Simulation summary

At the HSE06 ΔSCF on r2SCAN+rVV10 geometries level, a Hf atom (in C6H16HfN2; bonded to 2 N, and to 3 O of the surface) of the adsorbed product of the step O-H* + O-Hf(NEtMe)3* → (O)2Hf(NEtMe)2* + HNEtMe (earlier: Hf(NEtMe)4 binds at O-H and loses NEtMe as HNEtMe) on amorphous HfO2 surface at a coverage of 6.7 OH per nm² (adsorption density 0.84 nm⁻²) (remark: not checked against measurements; one small patch, and a learned potential made the glass; the product may have lower forms; less sure for a transition metal in a compound) shows a Hf 4f7/2 XPS chemical shift vs. Hf bonded to 4 N in TEMAHf vapor of 0.05 eV.